r2SCAN+rVV10 gives RbKRuBr6 (C2, #5) a net magnetization of 0.0 μB per atom.
r2SCAN+U gives NiSeO2 (P1) a stiffness matrix element C24 of -6.0 GPa, a stiffness matrix element C25 of 2.0 GPa, a stiffness matrix element C26 of -17.0 GPa, a stiffness matrix element C34 of 7.7 GPa, a stiffness matrix element C35 of -2.4 GPa and a stiffness matrix element C36 of -1.7 GPa.